DFT results

With DFT-PBEsol, we obtain for VGaO₃ (101̄0) in P6₃/mmc (thickness t = 10.9 Å) (remark: doubtful: this method may have relaxed the cell to another structure than the given one) a specific surface energy of 0.95 J m⁻².

With DFT-HSE06, we obtain for Y₂RhSn in P2₁/m a mean density of states in a window of roughly ±0.2 eV centred on EF of 0.364 states/eV per atom.

With DFT-PBEsol, we obtain for Sr₂MgZn in Fm3̄m a mean density of states in a window of roughly ±0.4 eV centred on EF of 0.790 states/eV per atom.

With DFT-HSE06, we obtain for LuPO₄ (001) in I4₁/a (thickness t = 5.5 Å) a theoretical minimum direct energy gap of 6.410 eV. Experimentally, bulk LuPO4 (I41/amd) has a band gap of 8.27 eV (approximate value).

Calculations on Ag₂GeSTe₂ (100) in Cmc2₁ (thickness t = 6.5 Å) with HSEsol yield an electron affinity χ of 4.09 eV.

Calculations on MnPd₉Au₂ in P4/mmm with DFT-r2SCAN yield a mean density of states in a window of roughly ±0.4 eV centred on EF of 0.937 states/eV per atom and a largest single-site spin moment (m_max) of 4.262 μB.

With DFT-HSE06, we obtain for a (110) film of La3Zn2Al (about 13 Å thick) a mean density of states in a window of roughly ±0.2 eV centred on EF of 0.576 states/eV per atom.

With MACE-MPA-0 (machine-learned potential), we obtain for LiN₃ (112̄0) in R3̄m (thickness t = 6.5 Å) a specific surface energy of 0.27 J m⁻².

With PBEsol+DMFT, we obtain for an iron-for-manganese substitution in MgMnSn₄ in Fmmm (sublattice concentration 1/4) a largest long-lived d-shell local moment in the paramagnetic state of 1.111 μB and an instantaneous d-shell moment (maximum over sites) of 2.298 μB.

With DFT-r2SCAN, we obtain for a neutral vacant scandium site (next to 12 Sc) in YSc₄ in I4/mmm (Y-rich environment, 25 atoms per supercell) an E_form of 1.97 eV.

With DFT-HSE06, we obtain for Nb₂WMo₈ (110) in C2/m (thickness t = 9.3 Å) a vacuum work function of 3.63 eV.

With PET-MAD-S 1.6 (machine-learned potential), we obtain for a neutral carbon interstitial in CaRhAl₁₁ in P1̄ (26-site supercell, all Δμ = 0 relative to the elemental phases) an E_form of 0.39 eV.

With r²SCAN+SOC, we obtain for a neutral Sb interstitial in Zr10CrSb4As in C2 (32-atom cell) a mean density of states in a window of roughly ±0.4 eV centred on EF of 0.694 states/eV per atom.

Calculations on Cs₃RbCd₂Pb₂ in Pm with DFT (LDA) (remark: doubtful: it includes the strain energy of another functional's geometry) yield a ΔE_mix vs. Cmcm Cs₂CdPb and Cmcm Rb₂CdPb of 1.734 meV/atom.

With DFT-r2SCAN, we obtain for an atomically thin sheet of Hf₃ZrSe₆Te₂ in Cm (thickness 1 layer) an ionization potential of 5.25 eV.

Calculations on a calcium-for-tungsten substitution in 2H-WTe₂ in P6₃/mmc (sublattice concentration 1/8) with r²SCAN+rVV10 yield a lattice parameter along the a axis of 3.589 Å, a lattice constant c of 14.31 Å, a mean dopant–neighbour distance over the 6 closest atoms of 2.934 Å and a lattice volume change on a per-atom basis of 3.651 %.

Calculations on a thin (110)-oriented layer of La₂AlSi (thickness ≈ 10 Å, indices referred to the ordered cell) with DFT-r2SCAN yield a mean density of states in a window of roughly ±0.2 eV centred on EF of 0.618 states/eV per atom.

With TASK, we obtain for ZrSiO₄ in C2/c a theoretical band gap of 5.44 eV. Experiment gives ZrSiO4 (amorphous) a band gap of 6.0 eV.

With vdW-DF-cx, we obtain for an atomically thin sheet of ScHfTe₄ in P2/m (layer count 3) a vacuum work function of 5.59 eV.

Calculations on Sc₂SiSe (001) in Cmcm (thickness t = 7.4 Å) with DFT-HSE06 yield a theoretical band gap of 0.00 eV.

Calculations on CrMoAg₆S₈ in Amm2 with DFT-HSE06 yield a largest single-site spin moment (m_max) of 2.159 μB.

Calculations on the (11-20) surface of Nb2CSi in P63/mmc (8.0 Å film) with vdW-DF2 yield a theoretical band gap of 0.00 eV.

Calculations on HfMoSi₄ (110) in P4/mmm (thickness t = 4.5 Å) with DFT-HSE06 (remark: doubtful: it includes the strain energy of another functional's geometry) yield a specific surface energy of 1.88 J m⁻².

Calculations on Ca₂PtAu (010) in Amm2 (thickness t = 5.8 Å) with PET-OMat-S (machine-learned potential) yield a specific surface energy of 0.80 J m⁻².